Calculations on a Zn atom (neighbours O at 1.91, 1.95 and 1.96 Å; H at 1.71 Å; nearest metal Zn at 2.81 Å; 1.71 Å from the defect) at interstitial H (charge 0; as H on metal; nearest metals Zn at 1.7 Å, Zn at 1.9 Å, In at 2.7 Å, Ga at 2.9 Å and Ga at 3.1 Å) in amorphous InGaZnO4 (cooled at 270 K/ps) with LAK on r²SCAN geometries (remark: a learned potential made the glass; the structure isn't a minimum in HSE06; the isotropic part lacks core polarization; this form is never the stable one in HSE06) yield an isotropic part of the ⁶⁷Zn hyperfine interaction of 0.1 MHz, a ⁶⁷Zn hyperfine tensor eigenvalue closest to zero of -6.4 MHz, a principal value of A(⁶⁷Zn) with the second-largest magnitude of -13.2 MHz and a ⁶⁷Zn hyperfine principal value (largest in magnitude) of 20.1 MHz. With LAK on r²SCAN geometries, we obtain for a Zn atom (neighbours O at 1.94, 1.95, 1.98 and 1.99 Å; nearest metal Ga at 3.03 Å; 4.55 Å from the defect) at an O vacancy (charge +1; the missing O was bonded to 1 Ga and 2 Zn; nearest metals Ga at 1.8 Å, Zn at 2.0 Å, Zn at 2.7 Å, Zn at 2.8 Å and Zn at 2.8 Å) in amorphous gallium zinc oxide with an atomic Ga:Zn ratio of 1:5 (remark: not checked against measurements; a learned potential made the glass; the isotropic part lacks core polarization; this form is never the stable one in HSE06) an isotropic part of the ⁶⁷Zn hyperfine interaction of 6.9 MHz, a ⁶⁷Zn hyperfine tensor eigenvalue closest to zero of 6.0 MHz, a principal value of A(⁶⁷Zn) with the second-largest magnitude of 6.6 MHz and a ⁶⁷Zn hyperfine principal value (largest in magnitude) of 8.0 MHz.